amorphous In-Ga-Zn oxide (In:Ga:Zn = 2:1:1), 13 O atoms (those within 4 Å of the defect) at an O vacancy (charge +2; the missing O was bonded to 1 In, 2 Ga and 1 Zn; nearest metals In at 1.9 Å, Ga at 2.2 Å, Zn at 2.2 Å, Ga at 2.3 Å and Zn at 2.9 Å) by DFT (r2SCAN) (remark: not checked against measurements; a learned potential made the glass; without the cell's charged background, about 0.2 eV higher per unit of positive charge) -> mean O 1s ΔBE (initial state, same atoms, defective minus defect-free) 0.28 eV
Ge(100)-(2×1):H (one H per dimer atom) with 6.3 O per nm² adsorbed, 1.28 nm² cell by r2SCAN+rVV10 (remark: a rebuilt layer, which a real surface needn't reach; from a provisional projection) -> mean oxygen–germanium ICOHP for newly added oxygen bonded to 1 germanium and 1 hydrogen -7.37 eV, avg. O–Ge ICOBI, added O coordinated by 1 Ge and 1 H atoms 0.82, average O–H ICOHP of added O atoms bonded to 1 Ge and 1 H -9.16 eV, mean oxygen–hydrogen bond order ICOBI for newly added oxygen bonded to 1 germanium and 1 hydrogen 0.78
amorphous In-Ga-Zn oxide (In:Ga:Zn = 4:1:1), O atom (bonded to 2 In and 1 Zn; 3.40 Å from the defect) at interstitial H (charge -1; as H on metal; nearest metals Zn at 1.6 Å, In at 2.4 Å, Ga at 2.9 Å, In at 3.0 Å and In at 3.0 Å) by LAK on r2SCAN geometries (remark: such values missed their lab check; a learned potential made the glass; usually not the lowest form at this charge) -> ¹⁷O C_Q 4.87 MHz
substitutional niobium on an nickel site in a-Ni60Nb40, mean over sites by PBEsol on r2SCAN geometries (remark: not checked against measurements; a learned potential made the glass; only 2 sites gave a value) -> E_sub (vs. bulk Nb and bulk Ni) 1.10 eV
a Si vacancy near the interface of SiO2 on Si0.75Ge0.25(110) strained to Si, 6.5 Å into the Si0.75Ge0.25 from interface 2, at a site bonded to 2 Ge + 2 Si, Fermi level at the VBM of Si0.75Ge0.25, against Si by hybrid DFT (HSE06) (remark: one site in one model; not checked against measurements) -> formation energy of the defect with charge q = +2 3.94 eV, formation energy of the defect with charge q = +1 3.57 eV, formation energy of the defect with charge q = 0 3.31 eV, formation energy of the defect with charge q = -1 3.91 eV
the fourth transition state in the aqueous cleavage of the Si-N bond of Si(NH2)3-NHSiH3 (a cluster model of silicon nitride) by HF with H3PO4, 3 further explicit waters, etchant at 1 mol/L, its parts already together, associative path; at this point: H transfer by B3LYP-D4/C-PCM -> magnitude of the imaginary frequency ν‡ 863 1/cm
nitrided SiO2 on the (0001) and (000-1) faces of 4H-SiC, C atom (bonded to 1 H at 1.09 Å and 3 Si at 1.87 to 1.88 Å; bonded to the added H; 3.4 Å into the 4H-SiC from the interface at the C face (000-1) of 4H-SiC) at interstitial H (charge +1; 2.3 Å into the 4H-SiC from the interface at the C face (000-1) of 4H-SiC) in a stack by PBEsol ΔSCF on HSE06 geometries (remark: atoms' shifts narrowly missed their lab check; one small model of the interface) -> ΔBE(C 1s) vs. the interior average of defect-free 4H-SiC 0.58 eV, ΔE_init(C 1s) relative to the mean binding energy inside defect-free 4H-SiC 0.41 eV, core-hole screening component of the carbon 1s XPS shift from the mean peak position inside the 4H-SiC without the defect 0.17 eV
oxygen vacancy near the Al2O3/GaN(0001) interface, 1.1 Å into the amorphous Al2O3 from interface 1, the Ga face, (0001), of GaN against Al2O3 by TASK (remark: one site in one model; a metastable level in HSE06; includes a wider rearrangement of the stack; a lower structure may be missing; the same calculation in HSE06 missed its lab check) -> (+2/+1) charge transition level above the VBM of GaN 1.96 eV
Pt2Si (diplatinum silicide) (space group I4/mmm, #139), isolated 0.66 nm thick (101) slab, 6 atomic layers, both faces Pt-terminated and cut 0.82 Å above the next Si layer, 300 K, current along [1-1-1] by DFT (r2SCAN) (remark: not checked against measurements) -> ballistic conductance per unit width at E − EF = -0.2 eV 4.08 G₀/nm, ballistic conductance per unit width at E − EF = -0.1 eV 4.17 G₀/nm, ballistic conductance per unit width at E − EF = +0.1 eV 4.27 G₀/nm, ballistic conductance per unit width at E − EF = +0.2 eV 4.71 G₀/nm
ZnInGaO4 (IGZO) (space group R3m, #160), Ba_In, ordered model, charge -1 by DFT (r2SCAN) -> Ba–O interatomic distance (3 closest O neighbours) 2.51 Å, Ba–O stretching force constant for the 3 nearest O neighbors 4.3 eV/Å², 4th to 6th shortest Ba–O interatomic distance 2.60 Å, Ba–O stretching force constant for the 4th to 6th nearest O atoms 2.8 eV/Å²
5-atom palladium cluster adsorbed on the α-cristobalite SiO2(101) surface bearing 2.4 trimethylsiloxy and 2.4 OH groups per nm², lowest heaped or upright form by r2SCAN+rVV10 (remark: an atom lies within the surface) -> shortest Pd-Pd distance in the cluster 2.55 Å, closest contact with a surface H atom 2.02 Å, sum of the Bader charges of the cluster atoms 0.08 e, ms of the cluster (Hirshfeld, net) 1.9 μB, adhesion energy of the cluster to the support, without cluster relaxation energy (positive = attractive) 2.64 eV
non-crystalline Ga-Zn oxide of metal composition Ga:Zn = 2:1, O atom (bonded to 2 Ga and 1 Zn at 1.82 to 1.94 Å) (the higher in coupling of 2 such), defect-free, quenched sample 3 by r2SCAN with semicore states (remark: such values missed their lab check; a learned potential made the glass) -> ¹⁷O C_Q 5.81 MHz
wurtzite GaN with Be on 4.17% of the cation sites and Sn on 4.17% of the cation sites, stress-free, one quasi-random Ga44Be2Sn2N48 cell, uniform polarization reversal through the layered hexagonal structure by HSE06 on r2SCAN+rVV10 geometries -> calculated band gap (at the transition state) 2.56 eV
adsorbate-free Cu (111) facet, O atom (in H3OSi; bonded to H and Si) of reacted SiH3(OH) (split into H3OSi (on Cu) and H (on Cu)), coverage 1.14 per nm² by RPBE ΔSCF on r2SCAN+rVV10 geometries (remark: not checked against measurements; other products may be lower) -> O 1s BE shift (adsorbate-free surface WF added, ref. O bound to H and Si in SiH3(OH) gas) -2.91 eV
O-containing Σ = 17 (530)[001] symmetrical tilt boundary in BCC W, interstitial, 3.42 solute atoms per nm² by r2SCAN + Landauer transport (remark: this method missed its lab check on pure metals' clean boundaries; the solute changed the boundary's structure; the functionals differ widely on the added resistance; may not be converged) -> ΔγGB (specific resistance change from the clean GB) -0.21 fΩ m², resistance-area product 1.33 fΩ m², average reflection probability R 52.8 %, area-normalised Landauer conductance, G/A 0.3965 ×10¹⁵ S/m²
theta-TaN (space group P-6m2), Cr migration by the vacancy mechanism, path: the lowest for long-range travel within one plane, on Ta's site, paired with a vacancy of Ta by DFT (PBEsol) (remark: a rival form or path lies close; a doubtful electronic state; it may have changed its form; not checked against measurements) -> Em at +2% biaxial (001) in-plane strain 2.997 eV
adsorbate-free (100) surface of Si0.5Ge0.5 with p(2×2)-ordered tilted dimers, C atom (bonded to 2 H, O and C) of intact adsorbed EtOH, coverage 0.82 per nm² by PBEsol ΔSCF on r2SCAN+rVV10 geometries (remark: not checked against measurements; one random arrangement of the alloy; less sure, as electrons probably drifted into a level that the hole pulls down) -> core-level C 1s binding-energy shift relative to C bonded to 2 H, O and C in gaseous EtOH -0.40 eV
Al3Sc (scandium trialuminide) (space group Pm-3m, #221), randomly distributed Ru_Al substitutional defects, 12.0 per 100 lattice sites, or 16% of the Al sites by DFT (PBEsol) -> smallest nearest-neighbour separation between ruthenium atoms 2.88 Å, minimum Ru–Sc nearest-neighbor distance 2.63 Å, minimum Ru–Al nearest-neighbor distance 2.58 Å, smallest nearest-neighbour separation between scandium atoms 3.64 Å, minimum Sc–Al nearest-neighbor distance 2.72 Å, smallest nearest-neighbour separation between aluminum atoms 2.66 Å
BaTiO3 (perovskite, 8 f.u.) with 1 In-for-Ti and 1 Nb-for-Ti substitutions, lowest arrangement found, stress-free, space group Cm, pseudocubic axes a ≤ b ≤ c by r2SCAN+rVV10 (remark: not checked against measurements; includes local shifts around the defects) -> mean Ti polar displacement along the a axis 0.086 Å, mean polar displacement Δ_Ti along b 0.086 Å, average polar displacement of Ti along c 0.153 Å
Mo(110) (clean surface), ordered monolayer of the sulfonic acid C6H6O3S (R-SO3H → RSO3* + ½ H2, R = phenyl) by optB88-vdW on rev-vdW-DF2 geometries (remark: not checked against measurements; a small difference, which magnifies errors) -> reaction energy ΔEr per molecule inserted into the monolayer (from 3.58 to 4.09 molecules/nm², negative if downhill) -4.2 eV, reaction energy ΔEr per molecule inserted into the monolayer (from 4.09 to 4.77 molecules/nm², negative if downhill) -3.5 eV
amorphous In-Ga-Zn oxide (In:Ga:Zn = 1:3:6), O atom (bonded to 1 Ga and 3 Zn at 1.82 to 2.07 Å), defect-free, quenched sample 6 by r2SCAN with semicore states (remark: such values missed their lab check; a learned potential made the glass; the sign means little, as η is near 1) -> ¹⁷O C_Q -2.06 MHz
zinc blende ZnO with Li on 25% of the cation sites and B on 25% of the cation sites, stress-free, one quasi-random Zn24Li12B12O48 cell by r2SCAN+rVV10 -> effective CN of O 2.1, d_mean(O), bond length 1.567 Å
cubic indium sesquioxide, nearest-neighbor Mo_In–O_i pair, charge +1, C1 symmetry, local vibrational mode: the 2nd highest of 6 by HSE06 at r2SCAN's lattice (remark: its lab check passed, but had no case like this) -> harmonic wavenumber 727 1/cm
cyclo[CH(SiI)CHCHCHCH] in the adsorbed state on the (210) facet of HfSi terminated by silicon (Miller indices for b < c < a) by r2SCAN+rVV10//rev-vdW-DF2 (remark: the same calculation in rev-vdW-DF2 missed its lab check; some starts fell apart, so it may be short-lived) -> energy of formation from HI(g), SiH4(g), CH4(g) and H2(g) 3.89 eV
chlorinated α-Al2O3(0001) with 5.1 terminal Cl/nm² and 5.1 bridging OH/nm², reaction O-H* + SiH2(NEt2)2 → O-SiH2(NEt2)* + HNEt2 (first ligand exchange), 1.37 nm² cell by RPBE//r2SCAN+rVV10 (remark: not checked against measurements) -> adsorption energy before reaction, E(adsorbed) − E(separated) 0.60 eV, reaction energy with both reactants and products at infinite separation 1.44 eV, E(separated products, best site found) − E(separated reactants) 1.42 eV, reaction energy excluding product desorption (separated reactants to adsorbed products) 1.83 eV, desorption energy E_des (gaseous product) -0.39 eV
monoclinic HfO2 (space group P21/c), Ti on Hf's site next to interstitial N, net spin 0 μB at charge -1 and 1 μB at charge -2, in a metastable form at charge -2 by HISS (remark: one charge is never the lowest (negative U); one vibration describes it poorly; the host also self-traps holes; such values missed their lab check) -> emission FWHM at 0 K for hole capture in charge state -2 0.44 eV
amorphous Ga-Zn oxide (Ga:Zn = 5:1), O atom (bonded to 3 Ga; 3.94 Å from the defect) at an O vacancy with one H 2.9 Å away (charge -1; as H on metal; the missing O was bonded to 3 Ga; the metals nearest to the vacant site are Ga at 1.5 Å, Ga at 1.6 Å, Ga at 2.1 Å, Ga at 3.1 Å and Ga at 3.5 Å) by DFT (r2SCAN) (remark: not checked against measurements; a learned potential made the glass; metals trap two of the electrons; without the cell's charged background, about 0.2 eV higher per unit of positive charge; with the core hole its sign may differ) -> O 1s binding energy shift in the initial-state approximation, relative to the O mean in the pristine film 0.48 eV, initial-state chemical shift of the O 1s XPS binding energy from the same atom's defect-free value -0.26 eV
gaseous ReS2, name: rhenium disulfide by binary-encounter-Bethe (BEB) theory on G0W0 levels//ωB97X-D3(BJ) (remark: not checked against measurements) -> 70 eV total electron ionisation (EI) cross-section 13.6 Å², 100 eV total electron ionisation (EI) cross-section 12.7 Å², 200 eV total electron ionisation (EI) cross-section 9.60 Å², 500 eV total electron ionisation (EI) cross-section 5.44 Å², 1000 eV total electron ionisation (EI) cross-section 3.25 Å²
w-aluminium nitride, nearest-neighbor Zr_Al–V_N pair, charge -2 by DFT (r2SCAN) (remark: such values missed their lab check, which had only other elements) -> initial-state Al 2p core-level shift ΔEB with respect to the perfect crystal for the atom at 2.1 Å from the defect centre -1.41 eV, initial-state Al 2p BE shift vs. the perfect crystal (avg. of 2 atoms, 2.2 Å from defect center) -1.46 eV, initial-state Al 2p core-level shift ΔEB with respect to the perfect crystal for the atom at 2.8 Å from the defect centre -1.09 eV, initial-state ΔEB(Al 2p), defective minus perfect crystal, for a single atom 3.3 Å from the defect centre (lower signed value of 2 site types there) -0.97 eV, initial-state Al 2p core-level binding energy shift relative to the pristine crystal, averaged over 2 atoms at 3.3 Å from the defect center (higher value of 2 inequivalent site types at that distance) -0.86 eV
a-GeS2, one N2 molecule by r2SCAN+rVV10 (remark: not checked against measurements; a learned potential made the glass) -> insertion energy at the most favorable site (from the gas phase, negative when bound, median across 5 cells) -0.21 eV, incorporation energy with zero-point correction at the most stable site (from the free gas, negative if exothermic, median over 5 cells) -0.18 eV
hydrogenated amorphous silicon carbon nitride (SiCN:H) with 21 at.% H (model composition Si46N32C26H28), reaction Si-H + HCl → Si-Cl + H2 of one molecule with one Si-H bond, at one 1.5 Å bond picked as typical, with the attacked Si bonded to H at 1.50, C at 1.78, C at 1.82 and C at 1.97 Å, and the leaving H to 1 Si by r2SCAN+rVV10 (remark: not checked against measurements; the glass is a bond-switching model; this glass's gap and easiest reactions may be those of defects) -> energy of the unreacted molecule adjacent to the bond vs. the isolated molecule and guest-free glass -0.54 eV
4H-carborundum (space group P6_3mc, #186), nearest-neighbor Al_Si–O_C pair, 4H polytype, charge 0, spin 1/2, on the hexagonal site of C and the quasi-cubic site of Si, about C1 symmetry, nucleus: Si with 4 C at 1.87 to 1.89 Å, 2.9 Å from the atom with the most spin, the 2nd highest in isotropic coupling's size of 3 such by DD-PBE0 on HSE06 geometries -> spin-up minus spin-down electron count in the atom's Voronoi cell 0.029 electrons